DFT results

r2SCAN+SOC predicts that FrRbAg2Te2 (P-3m1, No. 164) (shear strain of +3.38% between the [11-20] and [1-100] directions) has an energy relative to the unstrained cell of 2.241 meV/atom and a shear stress of 0.578 GPa.

GW (G0W0 from PBEsol) predicts that Na2SrAsF (P4/mmm) has a calculated band gap of 1.43 eV.

TM gives Mg2CuAu4 (I4/mmm, No. 139) (remark: doubtful) a density of states within about 0.2 eV of the Fermi level of 0.340 states/eV per atom.

HSE06 gives Ca2Au3Si (R-3m, No. 166) a calculated band gap of 0.00 eV.

r2SCAN+D3(BJ) predicts that Rb3WO3F3 (R3) has a volume of 18.7 Å³/atom.

HSE06 gives chalcopyrite-type ZnSiP2 (under uniaxial strain of -2% in the [110] direction) a calculated smallest direct gap of 2.068 eV, an energy relative to the unstrained cell of 3.677 meV/atom and a uniaxial stress, positive in tension of -3.057 GPa. When unstrained ZnSiP2 (chalcopyrite, I-42d) is measured, the smallest direct gap is 2.96 eV (298 K, at Gamma).

HSE06 predicts that Ba2SiO4 (I4/mmm, No. 139) has a calculated smallest direct gap of 4.804 eV.

PET-OMAD-S (machine-learned potential) predicts that Mg6ZnGa (Pm-3, No. 200) has a shear modulus (Hill average) of 25.59 GPa, a Young's modulus (Hill average) of 63.31 GPa, an elastic constant C11 of 87.95 GPa, an elastic constant C12 of 16.24 GPa, an elastic constant C44 of 20.36 GPa and a Poisson's ratio (Hill average) of 0.237.